| crystal | space group | theory | remark | energy of mixing from AgInSeTe and AgInSTe in the I212121 structure [meV/atom] |
|---|---|---|---|---|
| Ag2 In2 S1 Se1 Te2 | C2, No. 5 | AM05 | doubtful: it includes the strain energy of another functional's geometry | -0.618 |